Q: What does PET-MAD-S 1.6 (machine-learned potential) give for Ag1 Br6 In1 Rb2 in Fm-3m?
A: The average volume per atom is 33.0 Å^3/atom.

Q: What does GGA-PBE give for a neutral Al_Sb center in ordered AlP0.5Sb0.5 in P-4m2 (32-atom cell, from the pure elements) (remark: doubtful: it includes the strain energy of another functional's geometry)?
A: The defect formation energy is 2.25 eV.

Q: What does GGA-PBEsol give for a Sn_As center in As2 Ni1 O4 in P4_2/mbc (1 in 8)?
A: The total spin moment per cell is 7.095 μB and the highest spin magnetic moment among all atomic sites is 1.522 μB.

Q: What does PET-OMat-S (machine-learned potential) give for Ge4 S1 Se1 Te2 in Pm (remark: doubtful: it includes the strain energy of another functional's geometry)?
A: The excess enthalpy over a mechanical mixture of Pm Ge4SSe3 and Pm Ge4STe3 is 19.37 meV/atom.

Q: What does GGA-PBEsol give for Ba1 O6 Pb1 Ti2 in I4mm?
A: The a is 5.544 angstrom and the c lattice constant is 8.201 angstrom.

Q: What does GGA-PBEsol give for the (101) surface of Ni2B in I4/mcm (4.8 Å film)?
A: The work function is 5.07 eV.

Q: What does LDA give for a neutral Va_Mo center in Mo1 Nb1 S2 Se2 in P3m1 (24-atom cell)?
A: The electronic density of states near the Fermi level (within about 0.4 eV) is 0.585 states/eV per atom.

Task: estimate the GFN1-xTB (tight binding) result for Ga3Al3As4P2 in P1.
Answer: longitudinal acoustic velocity (polycrystalline average) 5.153 km/s, v_t (polycrystal) 2.825 km/s and Debye temperature Θ_D from the average sound velocity 332.8 K

Task: estimate the LDA result for simple cubic Ge in Pm-3m.
Answer: electronic density of states near the Fermi level (within about 0.2 eV) 0.450 states/eV per atom and average v_F 14.54 10⁵ m/s

Task: estimate the vdW-DF-cx result for a vanadium substitutional on chromium in Cr1 Mo1 N4 W2 in P-3m1 (1 in 4) (remark: doubtful).
Answer: electronic density of states near the Fermi level (within about 0.4 eV) 0.465 states/eV per atom, spin polarization P close to the Fermi level 6.03 %, total spin moment per cell 1.334 μB and highest spin magnetic moment among all atomic sites 0.936 μB

Q: What does HSE give for the ordered Zr0.5Hf0.5Se2 (100) surface in I-4m2 (5.3 Å film)?
A: The calculated band gap is 1.58 eV.

Q: What does PBE+D3(BJ) give for a neutral Te_i center in ordered WS1.5Te0.5 in P3m1 (24-atom cell)?
A: The largest displacement of a host atom is 1.107 angstrom.

Q: What does GGA-PBE give for Au3AgIn in P3m1 (remark: doubtful)?
A: The electronic density of states near the Fermi level (within about 0.4 eV) is 0.384 states/eV per atom.

Q: What does PET-MAD-S 1.6 (machine-learned potential) give for a neutral Va_Ge center in NbGe2 (niobium digermanide) in P3_212 (27-atom cell, Nb-rich)?
A: The defect formation energy is 0.62 eV.

Task: estimate the AM05 result for a Si_P center (site 1 of 3) in Al2 As2 In3 P3 in Cm (11.1% Si).
Answer: calculated widest band gap in the vicinity of the Fermi level 0.850 eV and calculated energy gap between occupied and unoccupied states 0.000 eV

Task: estimate the PBE+D3 result for a neutral Va_Sb center (site 3 of 3) in In1 Sb3 Te6 in Cm (30-atom cell, from the pure elements).
Answer: defect formation energy 1.65 eV